DFT results

compound, case, method, remark, E_rel of the initial state (ref. charge-neutral passivated site alone and free HF) [eV], TS energy vs. isolated neutral passivated site + HF(g) [eV], asymptotic reaction energy (separated reactants to separated products) [eV]
interface between SiO₂ and Si(001) in model 3, "Si dangling bond (backed by three Si, a centre of the Pb family) near the interface, 0.9 Å into the Si from interface 1, total charge 0, reaction: Si-H + HF → Si-F + H2", HSE06, one path at one site in one model; not checked against measurements, -0.15, 1.47, -0.76